Computed values

C₁₆H₁₂Cl₄N₂ (#14) was studied in HSE, where its computed band gap equals 3.00 eV.
Within HSE, Ti₃Cu₃La₃Sr₆O₂₀ (#8) is found to have a computed band gap of 1.66 eV.
Within HSE, H₃O₄SF (#62) is found to have a computed band gap of 7.77 eV.
Within r²SCAN, ZrHf₄N₆ (#63) is found to have a computed band gap of 0.00 eV.
Within r²SCAN, BaIrAl9 (P63/mmc) is found to have a computed band gap of 0.00 eV.
PuYCsI₆ (#149) was studied in r2SCAN+U, where its computed band gap equals 0.76 eV.
SiTeI (#12) was studied in HSE, where its computed band gap equals 1.80 eV.
MgSrSi₂P₄ (#82) was studied in HSE, where its computed band gap equals 1.80 eV.